DFT results

r2SCAN gives intermetallic Ba3Ca (P4/mmm, tetragonal) an average volume per atom of 59.6 Å^3/atom.